Calculations on the ligand transfer F* + AlCl(CH3)2 → Cl* + AlF(CH3)2, which hands Cl to a top Hf atom (originally bonded to 5 F and 3 O; already with 1 Cl in place of as many F) on fluorinated monoclinic HfO2(-111), with 18.3 F per nm² (1.31 nm² cell) with HSE06-D3(BJ)//r²SCAN+rVV10 (remark: r2SCAN+rVV10 missed its lab check on barriers; a lower path may exist; the starting surface has a lower form; the surface is metastable, as it has a lower form) yield an activation barrier relative to the adsorbed state of 0.88 eV, an apparent activation barrier relative to the separated reactants of -0.65 eV and an ETS − E_products(ads) of 0.26 eV. Calculations on the splitting of surface-bound MoNCl3 into surface-bound MoCl3 and one nitrogen adatom on the (001) face of beta-Mo2N terminated by molybdenum and nitrogen with optB88-vdW//rev-vdW-DF2 (remark: the same calculation in rev-vdW-DF2 missed its lab check; a lower path, on which other bonds change too, may exist; a much lower path may exist) yield a transition-state energy relative to the adsorbed reactant of 1.72 eV. With DD-r²SCAN, we obtain for interstitial In in InGaZnO4 [P2/m] (with its cations ordered, in its lowest form at each charge) (remark: not checked against measurements) a relaxation volume of the defect with charge +3, electron chemical potential at the VBM of 30.1 Å^3, a relaxation volume at charge +3, Fermi level at the bottom of the conduction band of 41.2 Å^3, a biaxial strain coefficient of the formation energy ((001) plane, tensile strain positive) in charge state +3, Fermi energy at the valence-band maximum of 212 meV/% and a slope of defect formation energy vs. tensile strain, uniaxial stress along [100], charge +3, Fermi level at the valence band edge of 3 meV/%. Calculations on the CCHCHC/Mo(110) adsorption system with RPBE//rev-vdW-DF2 (remark: the same calculation in rev-vdW-DF2 missed its lab check) yield a formation energy relative to CH4(g) and H2(g) of 4.27 eV. With DFT-r2SCAN, we obtain for an O atom (bonded to 2 In and 1 Ga at 1.87 to 2.19 Å) in amorphous multicomponent oxide with In, Ga and Zn cations in a mole ratio of 10:1:1 (pristine structure from quench run 3) (remark: such values missed their lab check; a learned potential made the glass) a ¹⁷O quadrupole coupling constant (C_Q) of 3.07 MHz and a quadrupolar asymmetry parameter ηQ of 0.57. Calculations on the aqueous equilibrium [Mn(H2O)6]²⁺ + F⁻ ⇌ [MnF(H2O)5]⁺ + H2O with PBE0-D3(BJ)/SMD//B3LYP-D4 with 12 explicit outer waters (remark: the same calculation in ωB97M-V/SMD missed its lab check; the method's mean absolute error on like measurements is 2.2 log units) yield a log10 of the stability constant at 25 °C of 1.8. With harmonic transition-state theory on rev-vdW-DF2, we obtain for the reaction CH3* → CH2* + H* on Al-terminated RuAl(100) precovered with 5.6 CH3 per nm² (surface cell area 1.07 nm²) (remark: this method missed its lab check on clean surfaces' barriers; the layer rearranges into a higher form than its reference, and a lower one may exist) a log₁₀ of the forward rate constant kf (s⁻¹) at 200 °C of -3.7, a log₁₀ of the forward rate constant kf (s⁻¹) at 300 °C of -0.8 and a log₁₀ of the forward rate constant kf (s⁻¹) at 400 °C of 1.2. Calculations on HfCl4 adsorbed on a full inhibitor layer of acetylacetone (enol) (bound by Hacac + OH* → C5H7O2* + H2O; 2.8 per nm²) on OH-covered wurtzite CoO(0001) (5.7 bridging OH/nm²) as a model for the native oxide on Co (1.40 nm² supercell) with optB88-vdW//r²SCAN+rVV10 (remark: not checked against measurements; includes a rearrangement of the surface; this method nearly closes the oxide's gap) yield a ΔE_ads for the molecularly adsorbed state (negative = stable) of -2.16 eV. Calculations on Ir(CH2CHCH2)3(ads) → Ir(CH2CHCH2)2(CH2CHCH)(ads) + H(ads) on the Ir(111) surface with optB88-vdW//rev-vdW-DF2 (remark: this method puts whole depositions too far uphill) yield a ΔE_rxn (species adsorbed separately) of -2.57 eV. With PBE0-D3(BJ)//ωB97X-D3(BJ), we obtain for gaseous W(vinyl)Cl5 (name: pentachloro(vinyl)tungsten) (remark: not checked against measurements) a vertical ionization energy of 9.91 eV, an adiabatic ionisation potential (AIP) for forming the rearranged cation of 7.43 eV, a VEA of 3.47 eV, an adiabatic EA of 3.74 eV and a VDE of the anion of 3.93 eV. With r²SCAN+rVV10, we obtain for a free-standing (001) film of 6 cation layers cut from polar orthorhombic (Pca21) Hf0.5Zr0.5O2 (polar axis c, Hf and Zr in alternate planes, with 3 H2O taken up on each face and 1 × (H⁺ taken off on the positive face and H⁺ added on the negative face) per 26 Å² cell) (remark: not checked against measurements) a tensile (+) or compressive (−) surface stress along the cell's 5.04 Å axis of 0.00 N/m, a surface stress f⊥ (perpendicular to the 5.04 Å cell edge, positive for tension) of -1.54 N/m and a magnitude of the surface shear stress along the 5.04 Å cell edge of 0.45 N/m. Calculations on Al(N(CH3)2)Cp adsorbed on Al/Co-terminated CoAl(110) with RPBE//rev-vdW-DF2 (remark: the same calculation in rev-vdW-DF2 missed its lab check) yield a formation energy relative to Al(s), CH4(g), NH3(g) and H2(g) of 7.37 eV. With ωB97M-V/SMD//B3LYP-D4, we obtain for the first intermediate in silicon nitride wet etching, modeled as aqueous Si-N hydrolysis of the Si(NHSiH3)2F-NHSiH3 cluster with assistance from H3PO4 (3 further explicit waters, etchant at 1 mol/L, associative path; at this point: adduct) a bond order (Wiberg) of the Si–N linkage to the departing fragment of 0.70, an intrinsic atomic orbital partial charge on the central silicon atom of 1.76 e, an IAO atomic charge on the departing N atom of -1.16 e and a Si–O Wiberg index for the newly created bond of 0.40. Calculations on TS2 (Ga(OH)2(H2O)-AsH2 + H3PO4, Ga–As cleavage, GaAs cluster model, aq.) (3 further explicit waters, etchant at 1 mol/L, a path on which the metal first binds the new group; at this point: 2 H transfers) with B3LYP-D4/C-PCM yield a distance between the central Ga and the leaving As of 2.431 angstrom and a magnitude of the imaginary frequency ν‡ of 1058 cm-1. Calculations on Cu on Si's site in α-quartz SiO2 [P3221] (net spin 4 μB at charge +1 and 3 μB at charge 0) with DD-r²SCAN (remark: the same atoms are lower as another defect; such values missed their lab check) yield an emission bandwidth at 0 K for hole capture by a center of charge 0 of 0.59 eV. With transition-state theory on rev-vdW-DF2//r²SCAN+rVV10 (no better than guessing on published processes), we obtain for the initial uptake of bis(ethylcyclopentadienyl)ruthenium after the inhibitor (dimethylamino)dimethyl(3,3,3-trifluoropropyl)silane (100 Pa; a full layer wherever it stays) on bare Cu(111) versus methylated amorphous SiO2 (a model of SiOCH), with 2.8 Si-CH3 and 1.4 OH per nm² (p_precursor = 10 Pa) (remark: this method missed its lab check on sticking probabilities; first steps on ideal surfaces, not a film's selectivity; one patch of a glass that a learned potential made; the limits are for a further step that takes 1 s or no time; the slab may have a lower form; this approach missed its lab check on selectivity; uptake on Cu(111) may be too high; uptake on SiOCH may be too high) a log10 uptake-rate ratio, Cu(111) over SiOCH, at 150 °C (lower bound) of 22.0, a log10 uptake-rate ratio, Cu(111) over SiOCH, at 250 °C (lower bound) of 17.1, a log10 uptake-rate ratio, Cu(111) over SiOCH, at 350 °C (lower bound) of 14.2, an upper estimate of log10 of the uptake rate on Cu(111) relative to SiOCH at 150 °C of 24.2, an upper estimate of log10 of the uptake rate on Cu(111) relative to SiOCH at 250 °C of 18.8 and an upper estimate of log10 of the uptake rate on Cu(111) relative to SiOCH at 350 °C of 15.7. Calculations on the perfect a/2⟨110⟩ edge dislocation with a ⟨110⟩ line on {001} in GaSb (gallium antimonide) [F-43m] (Burgers vector 1/2⟨110⟩, line along ⟨110⟩, glide plane (001), core structure: 5/7 ring, dipole array with cores 22 Å apart) with DFT-r2SCAN (remark: not checked against measurements; the cell has little or no gap, so it may not be converged; the crystal between the cell's cores is strongly sheared) yield a θ_min at the Sb core of 93 ° and a max. bond angle, Sb dislocation core of 127 °. With r²SCAN on HSE06 geometries, we obtain for a defect pair of B on the C site and the O interstitial in 4H-SiC (4H polytype, charge 0, spin 1/2, on the hexagonal site of C, about Cs symmetry, nucleus: Si with 1 O at 1.63 Å and 3 C at 1.85 Å, 2.68 Å from the atom with the most spin) (remark: this charge is never the stable one) an atomic spin population (Voronoi partitioning) of 0.018 electrons. Calculations on the gas-phase reaction NbI3 → NbI2 + I with a collision-limit estimate on ωB97M-V//PBE0-D3(BJ) with Lindemann falloff (remark: not checked against measurements) yield an upper-limit log10 k (k in s⁻¹) at 300 °C with 100 Pa of N2 as bath gas of -11.3. Calculations on SnO2 (P42/mnm) with Si on 4.17% of the Sn sites (1.1×10²¹ cm⁻³) (periodic array of neutral dopants, at the undoped r2SCAN lattice, no spin-orbit coupling) with LAK on r²SCAN geometries (remark: not checked against measurements) yield a valence-band shift ΔEv relative to the undoped crystal, aligned at the host cores of 0.162 eV, a remaining spectral weight at the top of the valence band of 84 %, a fraction of the valence band edge state on silicon of 0.0 %, a CBM shift upon doping, with host-core alignment of -0.057 eV, a retained spectral weight at the conduction band minimum (CBM) of 99 % and a Si-projected weight of the conduction-band edge of 1.4 %. Calculations on Si on the N site in GaN (gallium nitride) (net magnetization 0 μB (q = +3), 1 μB (q = +2)) with DFT-r2SCAN (remark: it has rearranged away from the named sites; one charge is never the lowest (negative U); the same atoms are lower as another defect; such values missed their lab check) yield an emission linewidth at 0 K for electron capture by the +3 charge state of 0.36 eV. Calculations on a pair of neutral Li and Ru atoms in vacuum (head-on impact, CM-frame energies, lowest electronic state obtained) with scalar-relativistic PBE0 (remark: not checked against measurements) yield an internuclear separation at closest approach for E = 1 eV of 1.635 angstrom, an internuclear separation at closest approach for E = 3 eV of 1.437 angstrom, an internuclear separation at closest approach for E = 10 eV of 1.166 angstrom, an internuclear separation at closest approach for E = 30 eV of 0.943 angstrom, an internuclear separation at closest approach for E = 100 eV of 0.701 angstrom and an internuclear separation at closest approach for E = 300 eV of 0.4984 angstrom. With ωB97M-V//ωB97X-D3(BJ), we obtain for the gas-phase dissociation MoCl3(OtBu)⁺ → MoCl3 + OtBu⁺ (rearranged) (remark: not checked against measurements) a ΔE of dissociation at 0 K of 1.36 eV. With PBEsol ΔSCF on r²SCAN+rVV10 geometries, we obtain for a surface Ru atom (bonded to 2 H and 9 Ru; 0.1 Å below the adsorbate-free surface's top heavy atom) beside reacted NH (turned into NH2 (with H from the slab, on Ru)) on Ru(0001), with a full layer of H in fcc hollows (coverage 0.99 per nm²) (remark: other products may be lower) an EB(Ru 3d5/2) (EF = 0, calibrated to one experimental line) of 279.72 eV and a Ru 3d5/2 core-level shift with respect to the substrate line of -0.27 eV.